First-principles data

bare Ru(0001), reaction RuCpEt(CO)2 → C9H9O2Ru* + H* (by C-H scission; RuCpEt(CO)2 = dicarbonyl(cyclopentadienyl)(ethyl)ruthenium) at a full inhibitor layer of bis(dimethylamino)dimethylsilane (bound by SiMe2(NMe2)2 → SiC6H17N2* + ½ H2; 1.9 per nm²), 1.57 nm² cell, gas at 10 Pa by transition-state theory on optB88-vdW//r²SCAN+rVV10 (remark: not checked against measurements; an unconfirmed saddle; the inhibitors move aside, over an unknown barrier; with estimated vibrations) -> activation energy of the reaction from the adsorbed state, from the local Arrhenius slope at 250 °C 1.14 eV, log10 of the first-order rate constant for reaction of the adsorbed species, in s⁻¹, at 250 °C 0.1, decadic logarithm of the reverse reaction rate constant, k in s⁻¹, at 250 °C 5.5, log10 of the reaction probability at 250 °C -11.5
the gas-phase insertion SiH4 + GeH2 → GeH3SiH3 by ωB97X-D3(BJ) -> Hirshfeld charge at the Si center of the product 0.21 e, Hirshfeld charge at the Ge center of the product 0.17 e
Si(001)-(2×1) with no spectator adsorbates around the reaction site, reaction GeH3* → GeH2* + H* (decomposition of an adsorbed fragment; the group's H moves to a surface Si atom that is bonded to its site, and its Ge atom bonds to a surface Si atom that is bonded to its site) at neighbouring atoms of two dimers in one row (Si-GeH3 and Si-H), 2.36 nm² cell by rev-vdW-DF2//r²SCAN+rVV10 (remark: not checked against measurements) -> ΔE<sub>r</sub> (product at best site found) -1.02 eV
an isolated pair of neutral Cu and Xe atoms, lowest electronic state found, relative to the separate atoms by scalar-relativistic CCSD(T) (remark: not checked against measurements) -> interaction energy at a separation of 1.3 Å 42.98 eV, interaction energy at a separation of 1.4 Å 28.09 eV, interaction energy at a separation of 1.5 Å 18.37 eV, interaction energy at a separation of 1.6 Å 11.95 eV, interaction energy at a separation of 1.8 Å 4.939 eV, interaction energy at a separation of 2 Å 1.971 eV
amorphous multicomponent oxide with In, Ga and Zn cations in a mole ratio of 3:1:2, O atom (bonded to 3 In and 1 Ga; 2.59 Å from the defect) at an O vacancy holding one H (charge -1; as H on metal; the missing O was bonded to 4 In; nearest metals In at 1.9 Å, In at 2.0 Å, In at 2.3 Å, In at 2.3 Å and Ga at 3.5 Å) by LAK on r²SCAN geometries (remark: such values missed their lab check; a learned potential made the glass; metals trap two of the electrons, and in HSE06 such forms are almost never as stable as charge +1) -> C_Q(¹⁷O) -2.34 MHz
isolated system of one neutral chlorine atom and one neutral gold atom, lowest electronic state found, relative to the separate atoms by scalar-relativistic Hartree-Fock (remark: not checked against measurements) -> interaction energy at a separation of 0.7 Å 628.1 eV, interaction energy at a separation of 0.8 Å 377.0 eV, interaction energy at a separation of 0.9 Å 228.8 eV, interaction energy at a separation of 1 Å 142.0 eV, interaction energy at a separation of 1.1 Å 90.01 eV, interaction energy at a separation of 1.2 Å 57.78 eV
Al(CH<sub>3</sub>CH(CH<sub>2</sub>)CH<sub>3</sub>)F<sub>2</sub>* → AlF<sub>2</sub>* + CH<sub>3</sub>CH(CH<sub>2</sub>)CH<sub>3</sub>* on the Al-terminated γ-TiAl(110) surface by r²SCAN+rVV10//rev-vdW-DF2 (remark: the same calculation in rev-vdW-DF2 missed its lab check; the slab's lower magnetic state isn't used; the top lies below the separated reactants or products) -> intrinsic activation energy of the surface step, from the adsorbed reactant 0.59 eV, E<sub>TS</sub> − E(gas-phase reactant) -1.71 eV
monolayer WS<sub>2</sub> on bilayer MoS<sub>2</sub> with the bottom-to-top stacking sequence AbA BaB AcA, sites lettered from the bottom, anions in capitals, strained to a common lattice by HSE06 on r²SCAN+rVV10 geometries (remark: not checked against measurements) -> VBM at Γ relative to the vacuum level above -5.783 eV, fraction of the VBM probability density in layer 1 from the bottom 9 %, fraction of the VBM probability density in layer 2 from the bottom 46 %, fraction of the VBM probability density in layer 3 from the bottom 44 %, K-point conduction-band minimum (CBM) measured from the upper-surface vacuum level -4.248 eV, fraction of the CBM state localized on layer 1 from the bottom 0.00 %
gas-phase abstraction pathway from CuCl + SiH<sub>3</sub> to Cu + SiH<sub>3</sub>Cl by ωB97M-V//ωB97X-D3(BJ) (remark: this method missed its lab check on transition metals' reaction enthalpies) -> reaction enthalpy ΔH<sub>r</sub> (298 K) -90.9 kJ/mol, reaction Gibbs energy Δ<sub>r</sub>G at 100 °C and 1 bar -76.9 kJ/mol, reaction Gibbs energy Δ<sub>r</sub>G at 200 °C and 1 bar -73.0 kJ/mol, reaction Gibbs energy Δ<sub>r</sub>G at 300 °C and 1 bar -69.3 kJ/mol, reaction Gibbs energy Δ<sub>r</sub>G at 400 °C and 1 bar -65.5 kJ/mol
amorphous Ga<sub>2</sub>O<sub>3</sub>, O atom (bonded to 3 Ga; 3.75 Å from the defect) at interstitial H (charge -1; as H on metal; nearest metals Ga at 1.5 Å, Ga at 2.9 Å, Ga at 2.9 Å, Ga at 3.0 Å and Ga at 3.0 Å) by r2SCAN (remark: such values missed their lab check; a learned potential made the glass; usually not the lowest form at this charge; includes a lasting rearrangement of the glass) -> C_Q(¹⁷O) 5.80 MHz, EFG tensor asymmetry 0.30
CO on amorphous InGaZnO<sub>4</sub> with 6.9 OH/nm², coverage 0.86 per nm², reacted: CHO2 (with OH from the surface, on In and Zn) by rev-vdW-DF2//r²SCAN+rVV10 (remark: not checked against measurements; one small patch, and a learned potential made the glass; the surface is metastable, as it has a lower form; other products may be lower) -> reaction energy for chemisorption from the gas, with reaction at the surface (negative = exothermic) -0.46 eV
amorphous multicomponent oxide with In, Ga and Zn cations in a mole ratio of 4:2:3, O atom (bonded to 4 In; 2.67 Å from the defect) at an O vacancy holding one H (charge -1; as H on metal; the missing O was bonded to 2 In and 2 Zn; nearest metals Zn at 1.8 Å, Zn at 1.9 Å, In at 2.1 Å, In at 2.5 Å and Zn at 3.6 Å) by HSE06 on r²SCAN geometries (remark: such values missed their lab check; a learned potential made the glass; it may ionize in a larger cell; metals trap two of the electrons, and in HSE06 such forms are almost never as stable as charge +1) -> C_Q(¹⁷O) 1.84 MHz
amorphous HfO2 with 6.7 OH per nm², H2 adsorbed on a full inhibitor layer of aniline (bound by aniline + OH* → C6H6N* + H2O; 4.2 per nm²), 1.19 nm² cell by r²SCAN+rVV10 (remark: one patch of a glass that a learned potential made) -> supercell dipole moment change due to adsorption, positive when the positive end points to the vacuum 0.01 e Å, ΔZPE for adsorption 0.11 eV, adsorption entropy ΔS<sub>ads</sub> at 250 °C and 1 bar, harmonic approximation -103 J/(mol K)
the reaction cyclo[CH(SiI2)CHCHCHCH]* → cyclo[CH(SiI)CHCHCHCH]* + I* on Si-terminated C54-TiSi2(111) by rev-vdW-DF2 (remark: not checked against measurements) -> ΔE<sub>rxn</sub> (species adsorbed separately) -0.12 eV
gas-phase reaction As(NMe2)3 + HF → AsF(NMe2)2 + HNMe2 by transition-state theory on PBE0-D3(BJ) (remark: not checked against measurements; the reactants first form a complex; the barrier from the reactants' complex may be much higher) -> log10 of the effective first-order rate constant in s⁻¹ for 100 Pa of coreactant at 200 °C 2.4, log10 of the effective first-order rate constant in s⁻¹ for 100 Pa of coreactant at 300 °C 2.5, log10 of the effective first-order rate constant in s⁻¹ for 100 Pa of coreactant at 400 °C 2.5
aqueous species Au(S<sub>2</sub>O<sub>3</sub>)(H<sub>2</sub>O)⁻, linear, singlet, ligand bound by 1 S; ligand, in any protonation state: thiosulfate by ωB97M-V/SMD//B3LYP-D4 with no outer waters -> Au–ligand Wiberg bond order (S donor) 0.64, Wiberg bond index (WBI) of the Au–water bond 0.21
5-layer stack of MoS2 in AbA BcB CaC BcB CaC stacking, sites lettered from the bottom, anions in capitals by HSE06 on r²SCAN+rVV10 geometries (remark: not checked against measurements) -> VBM at Γ relative to the vacuum level above -5.780 eV, fraction of the VBM probability density in layer 1 from the bottom 4 %, fraction of the VBM probability density in layer 2 from the bottom 22 %, fraction of the VBM probability density in layer 3 from the bottom 41 %, fraction of the VBM probability density in layer 4 from the bottom 27 %, fraction of the VBM probability density in layer 5 from the bottom 6 %
hexagonal NbN (niobium nitride) (space group P-6m2, No. 187), vacancy-mediated migration of cobalt, on N's site, paired with a vacancy of N, rich limits set by the pure elements or spontaneous vacancies, ignoring other compounds by optB86b-vdW on r²SCAN geometries (remark: the same calculation in r2SCAN missed its lab check; a lower path may be missing; diffusion in real samples may be far faster) -> activation energy of diffusion with equilibrium vacancies, Nb-rich 3.76 eV, activation energy of diffusion with equilibrium vacancies, N-rich 6.44 eV
cubic aluminum phosphide, P vacancy, charge +3, no free-carrier scattering by r²SCAN + T-matrix and Boltzmann transport (remark: this method missed its lab check on dopants that give free carriers; the defect's scattering is probably a little low; a lower structure may have been missed; this charge state may not be the stable one) -> lattice heat conductivity for 1 × 10¹⁷ defects per cubic centimetre at 300 K 105 W/(m K), phononic thermal conductivity at 300 K with 1 × 10¹⁸ defects per cubic centimeter 102 W/(m K), k<sub>L</sub> (300 K, defect conc. 1e19 cm⁻³) 81.4 W/(m K), lattice thermal conductivity (LTC) with 1 × 10^20 defects/cm^3 at T = 300 K 36.3 W/(m K), lattice thermal conductivity κ<sub>L</sub> (300 K, 1e21 defects/cm³) 11.6 W/(m K)
gas-phase reaction SiH2(NHtBu)2 → Si(NHtBu)2 + H2 by PBE0-D3(BJ) -> ΔrH(298 K) 133.2 kJ/mol, entropy of reaction at 298 K and 1 bar 116 J/(mol K)
β-Si3N4 (space group P63/m), P on Si's site next to interstitial O, charge -1, atom: O with 1 P at 1.49 Å, part of the defect by HSE06 ΔSCF on r²SCAN geometries (remark: such values missed their lab check) -> O 1s BE shift referenced to the oxygen-on-nitrogen defect with charge +1 -4.61 eV
reaction ZrCl2* + H* → ZrCl* + HCl* on Si-terminated ZrSi2(021) (axes c < a < b) by harmonic transition-state theory on optB88-vdW//rev-vdW-DF2 (remark: the same calculation in rev-vdW-DF2 missed its lab check on barriers) -> log₁₀(k<sub>1</sub>/s⁻¹), forward step, per site with θ = 1 for each adsorbed reactant, T = 200 °C -8.3, log₁₀(k<sub>1</sub>/s⁻¹), forward step, per site with θ = 1 for each adsorbed reactant, T = 300 °C -4.5, log₁₀(k<sub>1</sub>/s⁻¹), forward step, per site with θ = 1 for each adsorbed reactant, T = 400 °C -1.7, lg(k<sub>rev</sub>/s⁻¹) at 300 °C, site-normalised, unit coverages 12.8
the reaction CH3NH* → CH3* + NH* on Al-terminated RuAl(100) by RPBE//rev-vdW-DF2 -> intrinsic activation energy of the surface step, from the adsorbed reactant 2.32 eV
isolated system of one neutral nickel atom and one neutral rubidium atom, lowest electronic state found, relative to the separate atoms by scalar-relativistic MP2 (remark: not checked against measurements; less sure, as one determinant describes the pair poorly) -> interaction energy at a separation of 1.8 Å 2.525 eV, interaction energy at a separation of 2 Å 0.911 eV